Crystal & Symmetry & Functional & High-frequency dielectric constant ε∞ & Lowest optical phonon frequency at Γ [1/cm] & Maximum phonon frequency ω_max at Γ (with NAC) [1/cm] \\
\hline
Ba3SrLa8F32 & P1 & PBE0 & 2.53 & 53 & 454 \\